{"formula": "ZrWMo2Se2Te6", "sg": "Pm", "xc": "r2SCAN+rVV10", "electronic DOS in a window of about ±0.4 eV centered on the Fermi energy [states/eV per atom]": 0.352}
{"formula": "NbSSe", "sg": "P-6m2", "case": "+3% uniaxial strain along [0001]", "xc": "LDA", "remark": "doubtful", "electronic DOS in a window of about ±0.4 eV centered on the Fermi energy [states/eV per atom]": 0.699}
{"formula": "Nd2MnO4", "sg": "Fmmm", "case": "on the lattice of Nd2CoO4", "xc": "r2SCAN", "electronic DOS in a window of about ±0.4 eV centered on the Fermi energy [states/eV per atom]": 0.448}
{"formula": "WMo2VS8", "sg": "Imm2", "case": "-3.6% biaxial strain in the (010) plane, other dimensions held", "xc": "LDA", "electronic DOS in a window of about ±0.4 eV centered on the Fermi energy [states/eV per atom]": 0.286, "E_strained − E_unstrained [meV per atom]": 43.57, "mean in-plane stress σ∥ (positive = tensile) [GPa]": -12.61}
{"formula": "AuCu3O8", "sg": "Amm2", "case": "at 4 GPa", "xc": "PBE+D3(BJ)", "electronic DOS in a window of about ±0.4 eV centered on the Fermi energy [states/eV per atom]": 0.582}
{"formula": "Hf3TaTi2N6", "sg": "C2/m", "xc": "revTPSS", "electronic DOS in a window of about ±0.4 eV centered on the Fermi energy [states/eV per atom]": 0.413}
{"formula": "NbTiAlC", "sg": "P-3m1", "xc": "LDA", "electronic DOS in a window of about ±0.4 eV centered on the Fermi energy [states/eV per atom]": 0.343}
{"formula": "HfTaNb2N4", "sg": "P-6m2", "case": "P-6m2 order with 20% unlike pairs", "xc": "PBE", "electronic DOS in a window of about ±0.4 eV centered on the Fermi energy [states/eV per atom]": 0.276, "E − E(P-6m2 order, 40% unlike pairs) [meV per atom]": -0.869}
{"formula": "TiRu3O8", "sg": "P2/m", "xc": "r2SCAN+D3(BJ)", "electronic DOS in a window of about ±0.4 eV centered on the Fermi energy [states/eV per atom]": 0.531}
{"formula": "Hg6SeTe5", "sg": "P-3m1", "xc": "PBE", "electronic DOS in a window of about ±0.4 eV centered on the Fermi energy [states/eV per atom]": 0.429}
{"formula": "Hf2Zr5N7", "sg": "C2/m", "case": "C2/m order with 38% unlike pairs", "xc": "PBEsol", "electronic DOS in a window of about ±0.4 eV centered on the Fermi energy [states/eV per atom]": 0.313}
{"formula": "Mn3InC", "sg": "Pm-3m", "case": "spins ferromagnetic", "xc": "PBEsol", "electronic DOS in a window of about ±0.4 eV centered on the Fermi energy [states/eV per atom]": 0.941, "spin polarisation in the vicinity of the Fermi level [%]": -29.95, "maximum site-projected spin moment [μB]": 1.474}
{"formula": "ordered YScAl0.5In0.5P3", "sg": "P2/m", "xc": "r2SCAN", "electronic DOS in a window of about ±0.4 eV centered on the Fermi energy [states/eV per atom]": 0.115}
{"formula": "In2Ga3AlP6", "sg": "Cm", "xc": "LDA", "remark": "doubtful: the average over energy may be far from the value at the Fermi level itself, and can even change the other way", "electronic DOS in a window of about ±0.4 eV centered on the Fermi energy [states/eV per atom]": 0.279}
{"formula": "Sn3Ge8Si3", "sg": "Cm", "case": "+1.5% uniaxial strain along [001]", "xc": "PBE", "electronic DOS in a window of about ±0.4 eV centered on the Fermi energy [states/eV per atom]": 0.089, "E_strained − E_unstrained [meV per atom]": 1.283, "σ_uniaxial (tensile > 0) [GPa]": 1.110}
{"formula": "antimony", "sg": "P63/mmc", "xc": "PBE", "remark": "doubtful", "electronic DOS in a window of about ±0.4 eV centered on the Fermi energy [states/eV per atom]": 0.455}
{"formula": "InBSb2", "sg": "R3", "xc": "r2SCAN+D3(BJ)", "electronic DOS in a window of about ±0.4 eV centered on the Fermi energy [states/eV per atom]": 0.393}
{"formula": "Sc2NbVAl4Sb4", "sg": "C222", "case": "+0.8% biaxial strain in the (010) plane", "xc": "PBE", "electronic DOS in a window of about ±0.4 eV centered on the Fermi energy [states/eV per atom]": 0.542}
{"formula": "Ta4CN", "sg": "P312", "case": "-1.6% biaxial strain in the (11-20) plane", "xc": "PBEsol", "electronic DOS in a window of about ±0.4 eV centered on the Fermi energy [states/eV per atom]": 0.318, "E_strained − E_unstrained [meV per atom]": 11.74, "mean in-plane stress σ∥ (positive = tensile) [GPa]": -8.954}
{"formula": "RuCo2TiSi8", "sg": "P4/mmm", "xc": "PBEsol", "electronic DOS in a window of about ±0.4 eV centered on the Fermi energy [states/eV per atom]": 0.289}
{"formula": "Ta8C3N5", "sg": "Pmmm", "case": "Pmmm order with 54% unlike pairs", "xc": "PBE", "electronic DOS in a window of about ±0.4 eV centered on the Fermi energy [states/eV per atom]": 0.390, "E − E(Pmmm order, 58% unlike pairs) [meV per atom]": 24.03}
{"formula": "Nb2ZrMoO8", "sg": "Pmm2", "case": "+3% uniaxial strain along [010]", "xc": "revPBE", "remark": "doubtful: the cells may be in different spin or electronic states, so their differences needn't come from the stated change", "electronic DOS in a window of about ±0.4 eV centered on the Fermi energy [states/eV per atom]": 0.567, "spin polarisation in the vicinity of the Fermi level [%]": -12.28, "maximum site-projected spin moment [μB]": 1.120}
{"formula": "SrMg4Al", "sg": "P-6m2", "xc": "r2SCAN", "electronic DOS in a window of about ±0.4 eV centered on the Fermi energy [states/eV per atom]": 0.379}
{"formula": "TaSnPt2S8", "sg": "P2/m", "case": "on the lattice of TaSnPt2Se8", "xc": "vdW-DF-C09", "electronic DOS in a window of about ±0.4 eV centered on the Fermi energy [states/eV per atom]": 0.478}